Computed values

formula & space group & system & functional & remark & result \\
\hline
C & Fd$\bar{3}$m & $\mathrm{Ge_{C}}$-$\mathrm{V_{C}}$, charge -1, spin 1/2, about C2h symmetry, nucleus: C with 4 C at 1.53 to 1.55 Å, 2.44 Å from the atom with the most spin, mean of 4 alike & PBEsol on HSE06 geometries & not a gapped ground state in this method & carbon-13 contact hyperfine coupling 5.70 MHz; axial component b of the carbon-13 hyperfine tensor (A∥ = a + 2b) 1.63 MHz; site spin magnetisation (Voronoi-cell integration) 0.011 electrons \\
4H-SiC & - & $\mathrm{Pd_{Si}}$ defect, 4H polytype, charge -2, spin 1, on the hexagonal site of Si, about C3v symmetry, nucleus: C with 3 Si at 1.81 to 1.83 Å and 1 Pd at 2.09 Å, 2.09 Å from the atom with the most spin, mean of 3 alike & HSE06 hybrid DFT & the ground state is unsure & carbon-13 contact hyperfine coupling 18.7 MHz; axial component b of the carbon-13 hyperfine tensor (A∥ = a + 2b) 10.0 MHz; site spin magnetisation (Voronoi-cell integration) 0.235 electrons; s-projected spin magnetization within the atom's PAW sphere 0.009 electrons; net p-electron spin within the atom's projector augmented-wave sphere 0.119 electrons \\